Calculated properties

rutile titanium(IV) oxide, Mn incorporated on the Ti sublattice (MnTi), charge 0, spin 3/2, about D2h symmetry by HSE06 -> total manganese spin population 2.95 electrons, total oxygen spin population 0.01 electrons, total titanium spin population 0.04 electrons